Calculated properties

| Crystal | Method | Shortest film–substrate distance [angstrom] | Interface dipole [eV] |
|---|---|---|---|
| CoCr₂O₄ (100) (Fd3̄m) on a GaAs (100) (F4̄3m) substrate | r²SCAN+rVV10 | 1.89 | 0.265 |